{"compound": "CdMnSSe", "space_group": "#25", "method": "SevenNet-l3i5 (machine-learned potential)", "average volume per atom [Å^3/atom]": 26.0}